Calculated properties

DFT (r2SCAN) predicts that Mo_{Si} in diiron silicide (P3̄m1, #164) (sublattice concentration 1/12) (remark: doubtful) has an electronic DOS in a window of about ±0.4 eV centered on the Fermi energy of 0.465 states/eV per atom, a spin polarization near the Fermi level of 32.74 %, a total spin magnetic moment of the cell of 26.07 μB and a largest on-site spin moment of 2.799 μB. DFT-PBEsol predicts that neutral Snᵢ in AgMnSnSe₄ (Imma, #74) (supercell size: 28 atoms, reference: pure elements) has a defect formation enthalpy ΔH_f of 0.3 eV. hybrid DFT (HSE06) predicts that Cl_{Br} (next to 1 Fe) in Cs₃FeBr₅ (I4/mcm, #140) (sublattice concentration 1/20) has a calculated widest gap in the density of states around E_F of 3.421 eV, a calculated energy gap between occupied and unoccupied states of 3.421 eV, a total spin magnetic moment of the cell of 16 μB and a largest on-site spin moment of 3.617 μB. r2SCAN+D3(BJ)-ATM+SOC gives Ru2PtCuAl2 (Cmmm) an electronic DOS in a window of about ±0.2 eV centered on the Fermi energy of 0.784 states/eV per atom.